compound; symmetry; case; functional; energy relative to the unstrained cell [meV/atom]; mean in-plane stress, positive in tension [GPa]
SiGe5N8; Pm; biaxial ε_∥ = -3%, (010) plane; PET-OMAD-S+D3(BJ) (machine-learned potential); 28.14; -12.69